Simulation summary

crystal; space group; case; theory; remark; harmonic mean of the directional hole effective masses [mₑ]
Pb2ZrTiO6; P4mm; -3% biaxial strain in the (001) plane; AM05; -; 0.500
MgGeN2; P21/c; +1% biaxial strain in the (010) plane; revTPSS; doubtful; 0.916